Ce2N2H in P-3m1, trigonal / r²SCAN / electric field gradient (EFG) Vzz at nitrogen nuclei 1.17 ×10²¹ V/m² / ηQ(N) 0.00 / magnitude of e²qQ/h at the N site 0.577 MHz / highest nuclear quadrupole resonance frequency of nitrogen 0.433 MHz / electric field gradient (EFG) Vzz at hydrogen nuclei -0.05 ×10²¹ V/m² / ηQ(H) 0.00
potassium hexafluorouranate(IV) in P-62m, hexagonal / HSE / magnitude of the largest U magnetic moment within atomic spheres 1.71 Bohr magnetons
Rb3RuOF5 in I4mm, tetragonal / r2SCAN shifted to the HSE06 gap / direct absorption edge (α = 1 μm⁻¹) 3.79 eV / calculated blueshift of the absorption onset from the bandgap 0.49 eV / direct absorption edge (α = 10 μm⁻¹) 5.88 eV / 589 nm absorption coefficient due to k-conserving transitions 0.00 per μm / ideal solar cell efficiency for a 0.5 μm thick absorber with direct absorption only 0.3 %
KLaPuBr6 in P-31c, trigonal / r2SCAN+rVV10 / conduction-band effective mass 30.00 m_e
BaFeCr2O8 in C2/m, monoclinic / r2SCAN+U / O 2p electron count per atom (filled states) 4.8 / O 2p-band center vs. VBM (occupied states) -4.25 eV
HfTe2S6 in C2/m, monoclinic / HSE / calculated energy band gap 1.4 eV
CaPdGe in Pnma, orthorhombic / r²SCAN / mean Bader charge on calcium atoms 1.39 e / mean Bader charge on palladium atoms -0.95 e / mean Bader charge on germanium atoms -0.44 e
CaB2Se6 in Cmce, orthorhombic / r2SCAN+rVV10 / Pugh's ductility index (B/G) 2.16 / longitudinal acoustic velocity 3.30 km/s / transverse acoustic velocity 1.77 km/s / vm 1.97 km/s / θD 205 K / minimum phonon thermal conductivity 0.46 W/(m K)
CsAlSi in P4/nmm / r2SCAN+rVV10 / calculated energy band gap 0.0 eV
Pd15AgBi4 in P4/mmm, tetragonal / r²SCAN / reflectivity at 450 nm 64 % / reflectivity at 550 nm 67 % / reflectivity at 633 nm 67 % / reflectivity at 650 nm 67 %
Ba3Lu2IrO9 in P-3m1, trigonal / r²SCAN / electric field gradient (EFG) Vzz at lutetium nuclei 0.69 ×10²¹ V/m² / ηQ(Lu) 0.03 / magnitude of e²qQ/h at the Lu site 58.0 MHz / highest nuclear quadrupole resonance frequency of lutetium 12.4 MHz
CrNbMoO6 in C2/c / r2SCAN+U / electron effective mass along a direction 15° from the reciprocal axis c* 1.3 m_e / electron mass parallel to the b-axis 4.1 m_e / electron effective mass along a direction 15° from [100] 5.7 m_e
Sc4AuSiN in Cmcm, orthorhombic / r²SCAN / Sc 3d electron count per atom (filled states) 1.8 / occupied Sc 3d band center relative to the Fermi level -2.31 eV / Au 5d electron count per atom (filled states) 9.5 / occupied Au 5d band center relative to the Fermi level -5.22 eV / Si 3p electron count per atom (filled states) 3.5 / occupied Si 3p band center relative to the Fermi level -2.16 eV
SrHf15O31 in P1, triclinic / r²SCAN / electric field gradient (EFG) Vzz at strontium nuclei 16.6 ×10²¹ V/m² / ηQ(Sr) 0.60 / magnitude of e²qQ/h at the Sr site 123 MHz / highest nuclear quadrupole resonance frequency of strontium 19.8 MHz
Li4CoRuO6 in C2, monoclinic / HSE / calculated min. direct gap 2.82 eV
BaZn2AlSn in I4mm, tetragonal / r²SCAN / resistivity–mean free path product along the worst axis 20.1 ×10⁻¹⁶ Ω m²
Sc3NiIr2Al3 in P-62m, hexagonal / r²SCAN / shortest Ni–Al bond length 2.48 Å / shortest Ir–Al bond length 2.63 Å / shortest Sc–Ni bond length 2.76 Å
C30H28Cl2N4O2Pt in P-1, triclinic / HSE / calculated energy band gap 3.6 eV
Rb3CuTe2 in R-3c, rhombohedral / r2SCAN+rVV10 / magnitude of e²qQ/h at the Cu site 46.0 MHz / highest nuclear quadrupole resonance frequency of copper 23.0 MHz / electric field gradient (EFG) Vzz at tellurium nuclei 14.0 ×10²¹ V/m² / ηQ(Te) 0.00
Mg3NiAg2In3 in P-62m, hexagonal / r²SCAN / In 5p electron count per atom (filled states) 2.8 / occupied In 5p band center relative to the Fermi level -3.10 eV
Y2Pt2Ga in C2/c, monoclinic / r²SCAN / lightness (L*) 78 / a* value 2 / b* coordinate in CIELAB colour space 10 / CIELAB chroma C* 10
Rb2PbNb2O7 in Imm2, orthorhombic / r2SCAN shifted to the HSE06 gap / direct absorption edge (α = 1 μm⁻¹) 4.49 eV / calculated blueshift of the absorption onset from the bandgap 0.64 eV / direct absorption edge (α = 10 μm⁻¹) 5.06 eV / 589 nm absorption coefficient due to k-conserving transitions 0.00 per μm / ideal solar cell efficiency for a 0.5 μm thick absorber with direct absorption only 0.0 %
La4IrAg3 in P4/mmm / r²SCAN / unscreened intraband plasma energy 4.01 eV / lowest principal unscreened plasma frequency 3.64 eV / lowest plasmon energy 10.84 eV / solar-weighted absorptance of an optically thick sample 42 % / luminous transmittance T_lum for a 10 nm thin film 31 % / width of the hyperbolic frequency range 0.00 eV
LaUCl6 in P-6, hexagonal / r2SCAN+U / electron mass parallel to the c-axis 46 m_e